Calculated properties

SnPb2SrTe3S (space group #6) by DFT-HSE06 (remark: doubtful: it includes the strain energy of another functional's geometry) => ΔH_f -0.78 eV/atom
AgRe2 (space group #69) by DFT-r2SCAN => ΔH_f 0.46 eV/atom
ZrW4TaN6 (space group #187) by DFT-r2SCAN => ΔH_f -0.64 eV/atom
InIrLi2 (space group I4/mmm) by LAK (remark: doubtful: it includes the strain energy of another functional's geometry) => ΔH_f -0.24 eV/atom
CoIr2Nb (space group #63) by RPA@r2SCAN => ΔH_f -0.50 eV/atom
gittinsite (ZrCaSi2O7) by DFT-PBEsol => ΔH_f -3.18 eV/atom
CdZn4Lu6Si (space group #65) by DFT-r2SCAN => ΔH_f -0.41 eV/atom
Ru2Ba2O7 (space group #227) by DFT-r2SCAN => ΔH_f -1.72 eV/atom
HNiS2 (space group #31) by DFT (LDA) (remark: doubtful: it includes the strain energy of another functional's geometry) => ΔH_f -0.40 eV/atom
Ti2SiSbTe2 (space group #115) by DFT (LDA) => ΔH_f -0.53 eV/atom
HfBa2O4 (space group #139) by DFT-HSE06 => ΔH_f -3.31 eV/atom
Ag3Au2 (space group #10) by SevenNet-l3i5 (machine-learned potential) => ΔH_f -0.04 eV/atom
SnAg2SrSe4 (space group #121) by DFT-r2SCAN => ΔH_f -0.80 eV/atom
CrB-type GaLa by DFT-PBEsol => ΔH_f -0.59 eV/atom
SnV7 (space group #139) by rev-vdW-DF2 => ΔH_f 0.03 eV/atom
IrSc2 (space group #140) by r2SCAN+rVV10 (remark: doubtful: it includes the strain energy of another functional's geometry) => ΔH_f -0.84 eV/atom